DFT results

Formula  Space group  Functional  Average Bader atomic charge, Pd [e]
hexagonal Pd2Si  P-62m  r²SCAN  -0.38